First-principles data

Task: estimate the r2SCAN meta-GGA result for a Ce-for-Ga substitution (Ce_Ga) in monoclinic Ga2O3 (octahedral Ga site, +1 charge state).
Answer: Ce off-centering distance d_off 0.18 Å